With r²SCAN+U, we obtain for triclinic YFeW2O8 (P-1) a calculated smallest direct gap of 0.94 eV. Calculations on α-NaFeO2-type SrHfN2 with r²SCAN yield a calculated smallest direct gap of 1.23 eV. Calculations on monoclinic LHO (La2Hf2O7) (P21/c) with HSE06 yield a calculated smallest direct gap of 5.30 eV. With HSE06, we obtain for chalcopyrite BeSiAs2 a calculated smallest direct gap of 1.66 eV.